{"formula": "pristine Si(100) in the p(2×2) asymmetric-dimer structure", "case": "band of the skeletal bend at N bonded to two C, Hf and Si (mixed with the skeletal bend at Si bonded to N and three Si; Hf-N stretch of N bonded to two C, Hf and Si; one mode per cell) at the reacting site after the step HfCp(NMe2)3 → Hf(C5H5)(NMe2)2* + NMe2*, 1.2 nm² surface cell", "xc": "r2SCAN+rVV10", "remark": "the product may have lower forms", "band composition (share of the assigned motion) [%]": 30}
{"formula": "β-Si3N4(0001) with 6.0 NH2 and 6.0 NH per nm²", "case": "band of the rock of SiH3 bonded to N (mixed with the bend of NH bonded to two Si; one mode per cell) at the reacting site after the step N-H* + SiH3(NiPr2) → N-SiH3* + HNiPr2, 1.5 nm² cell", "xc": "r2SCAN+rVV10", "remark": "the product may have lower forms", "band composition (share of the assigned motion) [%]": 79}
{"formula": "bare molybdenum (110) substrate", "case": "band of the umbrella of CH3 bonded to C (mixed with the antisymmetric deformation of CH3 bonded to C; the higher in wavenumber of 2 such; one mode per cell) at the reacting site before the step Et* + H* → C2H6 (earlier: C2H6 dissociates at a bond to H), 1.1 nm² surface cell", "xc": "r2SCAN+rVV10", "band composition (share of the assigned motion) [%]": 47}
{"formula": "a-SiO₂ with 4.1 surface OH sites per nm²", "case": "band of the wag of CH2 bonded to two C (mixed with the C-C stretch of CH bonded to two C and Ru; bend of CH bonded to two C and Ru; one mode per cell) at the reacting site before the step O-H* + O-Ru(EtCp)* → (O)2Ru* + EtCpH (earlier: Ru(EtCp)(dmpd) binds at O-H and loses dmpd as Hdmpd; dmpd = 2,4-dimethylpentadienyl), 1.5 nm² surface cell", "xc": "r2SCAN+rVV10", "remark": "one small patch, and a learned potential made the glass", "band composition (share of the assigned motion) [%]": 33}
{"formula": "hydroxyl-terminated monoclinic HfO₂(1̄11) with 2.3 terminal and 2.3 bridged OH per nm²", "case": "band of the torsion of OH bonded to Hf (one mode per cell) at the reacting site before the step O-H* + Ru(EtCp)(dmpd) → O-Ru(EtCp)* + Hdmpd (dmpd = 2,4-dimethylpentadienyl), 1.3 nm² surface cell", "xc": "r2SCAN+rVV10", "band composition (share of the assigned motion) [%]": 70}
{"formula": "hydroxylated bixbyite-phase In₂O₃(111) with 3.4 × 10¹⁴ bridging OH per cm²", "case": "band of the bend of OH bonded to Hf and In (mixed with the Hf-O stretch of OH bonded to Hf and In; the lower in wavenumber of 2 such; one mode per cell) at the reacting site after the step O-H* + HfCl4 → O-HfCl3* + HCl, 1.8 nm² surface cell", "xc": "r2SCAN+rVV10", "remark": "the product may have lower forms", "band composition (share of the assigned motion) [%]": 65}
{"formula": "bare iridium (111) substrate", "case": "band of the skeletal bend at CH bonded to two C and Pt (mixed with the skeletal bend at C bonded to three C; the higher in wavenumber of 2 such; one mode per cell) at the reacting site after the step Pt(MeCp)Me3 → Pt(MeCp)Me2* + Me*, 1.0 nm² surface cell", "xc": "r2SCAN+rVV10", "remark": "other bonds also changed, which the equation doesn't show; the product may have lower forms", "band composition (share of the assigned motion) [%]": 44}
{"formula": "a-InGaZnO₄ with 6.9 surface OH sites per nm²", "case": "band of the skeletal bend at C bonded to three C and N (mixed with the skeletal bend at SiH2 bonded to N and O; the 3rd highest in wavenumber of 3 such; one mode per cell) at the reacting site before the step O-H* + O-SiH2(NHtBu)* → (O)2SiH2* + tBuNH2 (earlier: SiH2(NHtBu)2 binds at O-H and loses NHtBu as tBuNH2), 1.2 nm² surface cell", "xc": "r2SCAN+rVV10", "remark": "one small patch, and a learned potential made the glass", "band composition (share of the assigned motion) [%]": 28}
{"formula": "bare wurtzite ZnO(101̄0)", "case": "band of the antisymmetric Zn-O stretch of O bonded to Mo and three Zn (mixed with the antisymmetric Mo-O stretch of O bonded to Mo and three Zn; the higher in wavenumber of 2 such; one mode per cell) at the reacting site after the step MoO2Cl2 → MoO2Cl* + Cl*, 1.3 nm² surface cell", "xc": "r2SCAN+rVV10", "remark": "the product may have lower forms; less sure, as it couples to atoms that were held", "band composition (share of the assigned motion) [%]": 54}